Calculated properties

Within N12, TiTa4Mo [P-1] is found to have a DOS within ~0.4 eV of E_F of 1.268 states/eV per atom.
orthorhombic VCrW [Fmm2, No. 42] was studied in BEEF-vdW, where its DOS within ~0.4 eV of E_F equals 0.625 states/eV per atom and its mixing enthalpy with respect to I4/mmm V2W and I4/mmm Cr2W equals -70.11 meV atom⁻¹.
tetragonal Ti8Mo2NiPt [I4/mmm, No. 139] (+0.75% (100) biaxial strain) was studied in r2SCAN, where its DOS within ~0.4 eV of E_F equals 1.265 states/eV per atom, its elastic strain energy equals 1.104 meV atom⁻¹ and its avg. in-plane stress (+ = tension) equals 1.443 GPa.
tetragonal CaMgAu2 [P4/mmm, No. 123] was studied in r2SCAN, where its DOS within ~0.4 eV of E_F equals 0.373 states/eV per atom.
Within WC, NiSi2 [Fm-3m] is found to have a DOS within ~0.4 eV of E_F of 0.277 states/eV per atom.
orthorhombic HfZrTi2Ta4Ge4 [Amm2, No. 38] (pressure: 8 GPa) was studied in r2SCAN+SOC, where its DOS within ~0.4 eV of E_F equals 0.496 states/eV per atom.
monoclinic IrPt5 [P2/m, No. 10] was studied in r2SCAN, where its DOS within ~0.4 eV of E_F equals 1.381 states/eV per atom and its maximum phonon frequency at Γ (simulation cell) equals 196.4 cm⁻¹.
tetragonal Ge13C [I-4m2, No. 119] (-2% (001) biaxial strain) was studied in GFN1-xTB (tight binding), where its DOS within ~0.4 eV of E_F equals 0.114 states/eV per atom, its elastic strain energy equals 7.110 meV atom⁻¹ and its avg. in-plane stress (+ = tension) equals -2.520 GPa.